First-principles data

Calculations on rhombohedral Ca4Co3Ir3Pb2 in R-3m, No. 166 (+3% biaxial strain parallel to (0001)) with GGA-PBEsol yield an average volume per atom of 19.3 Å³/atom.
With SevenNet-0 (machine-learned potential), we obtain for In2AsSb in P4/nmm (started as Pmmn) an average volume per atom of 27.8 Å³/atom.
With EAM (force field), we obtain for monoclinic MoW6 in C2/m, No. 12 (under 12 GPa pressure) an average volume per atom of 15.3 Å³/atom.
Calculations on monoclinic Cs2SnIClBr2 in Pm, No. 6 with HSE yield an average volume per atom of 48.9 Å³/atom.
With GGA-PBEsol, we obtain for YBa2Ag3O6 in P4/mmm (at 4 GPa) an average volume per atom of 15.9 Å³/atom.
Calculations on trigonal Pu2O2Te in P-3m1, No. 164 with GGA-PBEsol yield an average volume per atom of 19.0 Å³/atom.
Calculations on triclinic NaAgTa2N4 in P1, No. 1 (under 2 GPa pressure) with GGA-PBEsol yield an average volume per atom of 14.6 Å³/atom.
Calculations on rhombohedral Sc3IrO6 in R-3, No. 148 with GGA-PBEsol yield an average volume per atom of 11.6 Å³/atom.